Simulation summary

GGA-PBEsol run on SrPt2CuGa [No. 119] finished: density of states within about 0.4 eV of the Fermi level = 0.425 states/eV per atom